Simulation summary

L12 Fe3Ga [Pm-3m] | DFT (LDA) | density of states within about 0.2 eV of the Fermi energy 0.657 states/eV per atom | mean magnitude of the group velocity on the Fermi surface 2.608 10⁵ m/s | spin polarization ratio near the Fermi energy 7.69 % | largest single-site spin moment (m_max) 2.243 μB; vs measured: Fe3Ga (Fm-3m): ordered moment = 1.5 μB (for Fe, 298 K, site A)
Ta2WCu [Fm-3m] | RPA@r²SCAN | enthalpy of formation 0.1 eV/atom
La2Rh6BC [Fm-3m] | MACE-MPA-0 (machine-learned potential) | v_L (polycrystal) 4.890 km/s | aggregate shear-wave velocity V_S 2.355 km/s | Debye temperature derived from elastic moduli 316.3 K
ordered Sr0.5Ca0.5Rh2Sn2 [Cmmm], +3% uniaxial strain along [001], other dimensions held | PET-OMAD-S (machine-learned potential) | lowest zone-center optical phonon frequency (negative if imaginary) 38.20 cm-1